Computed values

compound	space group	measured	functional	result
Al1 As2 Ga1 Si6	R3m, no. 160	-	r2SCAN+rVV10	calculated density 3.27 g/cc; energy above the lowest-energy combination of other phases 38 meV/atom; cohesive energy 4.35 eV atom⁻¹
As4 Ca1 Ga4	P-3m1, no. 164	-	r²SCAN	calculated density 4.98 g/cc; energy above the lowest-energy combination of other phases 28 meV/atom; cohesive energy 3.37 eV atom⁻¹
cinnabar-type HgSe	-	HgSe (F-43m): cohesive energy = 344 kJ/mol, or 1.78 eV per atom (heats of formation); HgSe (cubic, F-43m): density = 8.21 g/cm³ (298 K)	r2SCAN+rVV10	calculated density 8.89 g/cc; energy above the lowest-energy combination of other phases -157 meV/atom; cohesive energy 1.98 eV atom⁻¹
Gd3 Ni1 Sb3	Imm2, no. 44	-	r²SCAN	calculated density 7.87 g/cc; energy above the lowest-energy combination of other phases 15 meV/atom; cohesive energy 4.64 eV atom⁻¹; density of states at the Fermi level 0.15 per eV per atom
B4 Bi1 Hf2 O12 Tl1	R-3, no. 148	-	r²SCAN	calculated density 6.54 g/cc; energy above the lowest-energy combination of other phases 35 meV/atom; cohesive energy 6.45 eV atom⁻¹
Ba2 O6 Pb1 Sb1	R-3, no. 148	-	r²SCAN	calculated density 7.50 g/cc; energy above the lowest-energy combination of other phases -2 meV/atom; cohesive energy 4.82 eV atom⁻¹; density of states at the Fermi level 0.12 per eV per atom
Lu3HfPt4Sn4	P-43m	-	r²SCAN	calculated density 11.94 g/cc; energy above the lowest-energy combination of other phases 13 meV/atom; cohesive energy 5.70 eV atom⁻¹; density of states at the Fermi level 0.66 per eV per atom
Cu2 Ni1 Zn1	I4/mmm, no. 139	-	r²SCAN	calculated density 9.03 g/cc; energy above the lowest-energy combination of other phases 49 meV/atom; cohesive energy 3.56 eV atom⁻¹; density of states at the Fermi level 0.39 per eV per atom
Hg2 Pb2 Ra1 Th1	P-6m2, no. 187	-	r²SCAN	calculated density 10.67 g/cc; cohesive energy 2.81 eV atom⁻¹; density of states at the Fermi level 0.121 per eV per atom
Ni1 Pb1 Th1	F-43m, no. 216	-	r²SCAN	calculated density 11.37 g/cc; energy above the lowest-energy combination of other phases -102 meV/atom; cohesive energy 5.04 eV atom⁻¹
Bi1 Ir3 Sb2 Ti1 Zr2	I-4m2, no. 119	-	r²SCAN	calculated density 11.10 g/cc; energy above the lowest-energy combination of other phases 30 meV/atom; cohesive energy 5.90 eV atom⁻¹
Hf4 Mo1 N2	I4/mmm, no. 139	-	GGA-PBEsol	calculated density 13.44 g/cc; energy above the lowest-energy combination of other phases 46 meV/atom; density of states at the Fermi level 0.56 per eV per atom
Ga4 Rb4 Sb12 Sn1 Zn6	I-43m, no. 217	-	r²SCAN	calculated density 5.59 g/cc; cohesive energy 2.43 eV atom⁻¹
Ir3 Ti4	I4/mmm, no. 139	-	r²SCAN	calculated density 12.07 g/cc; energy above the lowest-energy combination of other phases 49 meV/atom; cohesive energy 6.56 eV atom⁻¹; density of states at the Fermi level 0.76 per eV per atom
Be2 Fe1 Si3	I4cm, no. 108	-	r²SCAN	calculated density 3.65 g/cc; energy above the lowest-energy combination of other phases 127 meV/atom; cohesive energy 4.40 eV atom⁻¹; density of states at the Fermi level 0.02 per eV per atom
Bi3 Te3 Y4	P4mm, no. 99	-	r2SCAN+rVV10	calculated density 7.47 g/cc; energy above the lowest-energy combination of other phases 36 meV/atom; cohesive energy 4.52 eV atom⁻¹; density of states at the Fermi level 0.30 per eV per atom
Al3 Be1 Ni1	Cmcm, no. 63	-	r²SCAN	calculated density 3.66 g/cc; energy above the lowest-energy combination of other phases 31 meV/atom; cohesive energy 4.16 eV atom⁻¹; density of states at the Fermi level 0.19 per eV per atom
Mg1 Se4 Zn1	P2₁/c, no. 14	-	r2SCAN+rVV10	calculated density 5.24 g/cc; energy above the lowest-energy combination of other phases 57 meV/atom; cohesive energy 3.11 eV atom⁻¹
InSbSeS2	R-3m	-	r2SCAN+rVV10	calculated density 5.16 g/cc; energy above the lowest-energy combination of other phases 64 meV/atom; cohesive energy 3.32 eV atom⁻¹
Ba1 C3 F1	P-3m1, no. 164	-	r²SCAN	calculated density 4.45 g/cc; energy above the lowest-energy combination of other phases 42 meV/atom; cohesive energy 6.46 eV atom⁻¹; density of states at the Fermi level 0.16 per eV per atom
scheelite-type SrMoO₄	I4₁/a, no. 88	density = 4.662 g/cm³ (scheelite)	r2SCAN+U	calculated density 4.69 g/cc; energy above the lowest-energy combination of other phases -251 meV/atom
O6 Rh1 Sb1 Ti1	P4₂nm, no. 102	-	r2SCAN+U	calculated density 6.21 g/cc; energy above the lowest-energy combination of other phases 3 meV/atom
CsLiAlF5	Imma	-	r2SCAN+rVV10	calculated density 3.82 g/cc; energy above the lowest-energy combination of other phases 38 meV/atom; cohesive energy 4.87 eV atom⁻¹
Be1 Cl4 Li2	Pnma, no. 62	-	r²SCAN	calculated density 2.07 g/cc; energy above the lowest-energy combination of other phases -11 meV/atom; cohesive energy 3.64 eV atom⁻¹
Re1 V2 W1	P4/mmm, no. 123	-	r²SCAN	calculated density 13.90 g/cc; energy above the lowest-energy combination of other phases 15 meV/atom; cohesive energy 6.51 eV atom⁻¹; density of states at the Fermi level 0.42 per eV per atom
Hf2 O3 Ti1	P-62m, no. 189	-	HSE	calculated density 10.63 g/cc; energy above the lowest-energy combination of other phases 162 meV/atom
Sr1 Te2 Tl2	P4/nmm, no. 129	-	rev-vdW-DF2	calculated density 7.08 g/cc; energy above the lowest-energy combination of other phases 63 meV/atom
Pt3 Se3 Te1	R3m, no. 160	-	vdW-DF3-opt2	calculated density 10.82 g/cc; energy above the lowest-energy combination of other phases 21 meV/atom; density of states at the Fermi level 0.34 per eV per atom
Tc1 Te1 V1	F-43m, no. 216	-	r2SCAN+rVV10	calculated density 8.35 g/cc; energy above the lowest-energy combination of other phases 353 meV/atom; cohesive energy 4.78 eV atom⁻¹
B2 C1 Nd1	Pmma, no. 51	-	r²SCAN	calculated density 6.01 g/cc; energy above the lowest-energy combination of other phases 70 meV/atom; density of states at the Fermi level 0.24 per eV per atom
As2 Hf1 S2	R-3m, no. 166	-	r2SCAN+rVV10	calculated density 5.38 g/cc; energy above the lowest-energy combination of other phases 12 meV/atom; cohesive energy 4.86 eV atom⁻¹
C1 Cu1 Ta2	P6₃/mmc, no. 194	-	GGA-PBEsol	calculated density 13.42 g/cc; energy above the lowest-energy combination of other phases 207 meV/atom; density of states at the Fermi level 0.55 per eV per atom